formula	space group	case	method	remark	local Arrhenius slope −kB ∂ln D/∂(1/T) at 300 °C for net-transport, non-tracer D of Nb along c [eV]	lg D of Nb parallel to c at 100 °C, mass-transport diffusivity rather than tracer diffusivity, D in cm² s⁻¹	lg D of Nb parallel to c at 300 °C, mass-transport diffusivity rather than tracer diffusivity, D in cm² s⁻¹	lg D of Nb parallel to c at 400 °C, mass-transport diffusivity rather than tracer diffusivity, D in cm² s⁻¹
intermetallic Al₃Nb	I4/mmm, #139	D0_22 structure, 0.2 at.% excess Al	PBEsol + transition-state theory with r²SCAN vibrations	the same calculation in r2SCAN missed its lab check on diffusion in compounds; leaves out a mechanism that could be faster; a lower path may exist	5.73	-77.3	-50.3	-42.8